DFT results

Task: estimate the hybrid DFT (HSE06) result for ordered ZrRhSb0.75As0.25 (space group P-43m) (remark: doubtful).
Answer: conduction-band effective mass 1.62 m₀